First-principles data

* gaseous SeHI, name: hydridoiodoselenium: binary-encounter-Bethe (BEB) theory on G0W0 levels//ωB97X-D3(BJ) (remark: not checked against measurements) electron-impact total ionization cross section (TICS) at 70 eV 10.3 Å², electron-impact total ionization cross section (TICS) at 100 eV 9.39 Å², electron-impact total ionization cross section (TICS) at 200 eV 6.76 Å², electron-impact total ionization cross section (TICS) at 500 eV 3.68 Å², electron-impact total ionization cross section (TICS) at 1000 eV 2.16 Å²
* gaseous SiMe3(dmp), name: (3-dimethylaminopropyl)trimethylsilane: binary-encounter-Bethe (BEB) theory on G0W0 levels//ωB97X-D3(BJ) (remark: not checked against measurements) electron-impact total ionization cross section (TICS) at 70 eV 30.7 Å², electron-impact total ionization cross section (TICS) at 100 eV 29.6 Å², electron-impact total ionization cross section (TICS) at 200 eV 23.0 Å², electron-impact total ionization cross section (TICS) at 500 eV 13.3 Å², electron-impact total ionization cross section (TICS) at 1000 eV 8.01 Å²
* gaseous Y(SMe)3, name: tris(methanethiolato)yttrium: binary-encounter-Bethe (BEB) theory on G0W0 levels//ωB97X-D3(BJ) (remark: not checked against measurements) electron-impact total ionization cross section (TICS) at 70 eV 27.1 Å², electron-impact total ionization cross section (TICS) at 100 eV 25.4 Å², electron-impact total ionization cross section (TICS) at 200 eV 19.2 Å², electron-impact total ionization cross section (TICS) at 500 eV 10.8 Å², electron-impact total ionization cross section (TICS) at 1000 eV 6.46 Å²
* gaseous Pt(MeCp)Me2(NH2), name: amidodimethyl(methylcyclopentadienyl)platinum: binary-encounter-Bethe (BEB) theory on G0W0 levels//ωB97X-D3(BJ) (remark: not checked against measurements) electron-impact total ionization cross section (TICS) at 70 eV 32.7 Å², electron-impact total ionization cross section (TICS) at 100 eV 31.6 Å², electron-impact total ionization cross section (TICS) at 200 eV 24.9 Å², electron-impact total ionization cross section (TICS) at 500 eV 14.6 Å², electron-impact total ionization cross section (TICS) at 1000 eV 8.82 Å²
* gaseous CF2I, name: difluoroiodomethyl radical: binary-encounter-Bethe (BEB) theory on G0W0 levels//ωB97X-D3(BJ) (remark: not checked against measurements) electron-impact total ionization cross section (TICS) at 70 eV 8.71 Å², electron-impact total ionization cross section (TICS) at 100 eV 8.61 Å², electron-impact total ionization cross section (TICS) at 200 eV 7.06 Å², electron-impact total ionization cross section (TICS) at 500 eV 4.29 Å², electron-impact total ionization cross section (TICS) at 1000 eV 2.65 Å²
* gaseous MoH(CO)3, name: tricarbonylhydridomolybdenum: binary-encounter-Bethe (BEB) theory on G0W0 levels//ωB97X-D3(BJ) (remark: not checked against measurements) electron-impact total ionization cross section (TICS) at 70 eV 15.4 Å², electron-impact total ionization cross section (TICS) at 100 eV 15.4 Å², electron-impact total ionization cross section (TICS) at 200 eV 12.7 Å², electron-impact total ionization cross section (TICS) at 500 eV 7.72 Å², electron-impact total ionization cross section (TICS) at 1000 eV 4.75 Å²
* gaseous As(SH), name: (sulfanyl)arsenic: binary-encounter-Bethe (BEB) theory on G0W0 levels//ωB97X-D3(BJ) (remark: not checked against measurements) electron-impact total ionization cross section (TICS) at 70 eV 8.61 Å², electron-impact total ionization cross section (TICS) at 100 eV 7.87 Å², electron-impact total ionization cross section (TICS) at 200 eV 5.71 Å², electron-impact total ionization cross section (TICS) at 500 eV 3.12 Å², electron-impact total ionization cross section (TICS) at 1000 eV 1.84 Å²
* gaseous SiF2(NEtMe), name: (ethylmethylamido)difluorosilicon: binary-encounter-Bethe (BEB) theory on G0W0 levels//ωB97X-D3(BJ) (remark: not checked against measurements) electron-impact total ionization cross section (TICS) at 70 eV 15.4 Å², electron-impact total ionization cross section (TICS) at 100 eV 15.5 Å², electron-impact total ionization cross section (TICS) at 200 eV 12.8 Å², electron-impact total ionization cross section (TICS) at 500 eV 7.75 Å², electron-impact total ionization cross section (TICS) at 1000 eV 4.76 Å²
* gaseous HCO, name: formyl radical: binary-encounter-Bethe (BEB) theory on G0W0 levels//ωB97X-D3(BJ) (remark: not checked against measurements) electron-impact total ionization cross section (TICS) at 70 eV 3.51 Å², electron-impact total ionization cross section (TICS) at 100 eV 3.57 Å², electron-impact total ionization cross section (TICS) at 200 eV 3.02 Å², electron-impact total ionization cross section (TICS) at 500 eV 1.87 Å², electron-impact total ionization cross section (TICS) at 1000 eV 1.16 Å²
* gaseous SiH3(NMe2), name: (dimethylamino)silane: binary-encounter-Bethe (BEB) theory on G0W0 levels//ωB97X-D3(BJ) (remark: not checked against measurements) electron-impact total ionization cross section (TICS) at 70 eV 12.9 Å², electron-impact total ionization cross section (TICS) at 100 eV 12.4 Å², electron-impact total ionization cross section (TICS) at 200 eV 9.61 Å², electron-impact total ionization cross section (TICS) at 500 eV 5.53 Å², electron-impact total ionization cross section (TICS) at 1000 eV 3.32 Å²
* gaseous Ru(C2H4)(CO)4, name: tetracarbonyl(ethylene)ruthenium: binary-encounter-Bethe (BEB) theory on G0W0 levels//ωB97X-D3(BJ) (remark: not checked against measurements) electron-impact total ionization cross section (TICS) at 70 eV 23.3 Å², electron-impact total ionization cross section (TICS) at 100 eV 23.3 Å², electron-impact total ionization cross section (TICS) at 200 eV 19.4 Å², electron-impact total ionization cross section (TICS) at 500 eV 11.8 Å², electron-impact total ionization cross section (TICS) at 1000 eV 7.28 Å²
* gaseous AsPhCl2, name: dichloro(phenyl)arsine: binary-encounter-Bethe (BEB) theory on G0W0 levels//ωB97X-D3(BJ) (remark: not checked against measurements) electron-impact total ionization cross section (TICS) at 70 eV 24.4 Å², electron-impact total ionization cross section (TICS) at 100 eV 23.4 Å², electron-impact total ionization cross section (TICS) at 200 eV 18.0 Å², electron-impact total ionization cross section (TICS) at 500 eV 10.4 Å², electron-impact total ionization cross section (TICS) at 1000 eV 6.22 Å²
* gaseous ZnCl(iPr-amd), name: chloro(N,N'-diisopropylacetamidinato)zinc: binary-encounter-Bethe (BEB) theory on G0W0 levels//ωB97X-D3(BJ) (remark: not checked against measurements) electron-impact total ionization cross section (TICS) at 70 eV 32.2 Å², electron-impact total ionization cross section (TICS) at 100 eV 31.6 Å², electron-impact total ionization cross section (TICS) at 200 eV 25.7 Å², electron-impact total ionization cross section (TICS) at 500 eV 15.6 Å², electron-impact total ionization cross section (TICS) at 1000 eV 9.60 Å²
* gaseous GaMe2(SMe), name: (methanethiolato)dimethylgallium: binary-encounter-Bethe (BEB) theory on G0W0 levels//ωB97X-D3(BJ) (remark: not checked against measurements) electron-impact total ionization cross section (TICS) at 70 eV 17.0 Å², electron-impact total ionization cross section (TICS) at 100 eV 16.3 Å², electron-impact total ionization cross section (TICS) at 200 eV 12.8 Å², electron-impact total ionization cross section (TICS) at 500 eV 7.62 Å², electron-impact total ionization cross section (TICS) at 1000 eV 4.69 Å²